Calculated properties

When cadmium incorporated on the aluminum sublattice in monoclinic In$_3$AlPAs$_3$ in Pm (1 out of 4) is calculated with DFT (PBEsol), the ΔE$_{sub}$ is 1.17 eV.
When indium incorporated on the silicon sublattice in tetragonal Hf$_2$TiSiO$_8$ in I$\bar{4}$m2 (1 out of 4) is calculated with r2SCAN+D3(BJ)-ATM, the ΔE$_{sub}$ is 7.95 eV.
When Sn substituting for In in Ca8PtIn2 in P-1 (1 in 6) is calculated with r2SCAN+SOC (remark: doubtful: it includes the strain energy of another functional's geometry), the ΔE$_{sub}$ is -0.73 eV.
When Sb substituting for Cu in Sr2CuO3 in Immm (1 in 5) is calculated with DFT (PBEsol), the ΔE$_{sub}$ is 0.10 eV.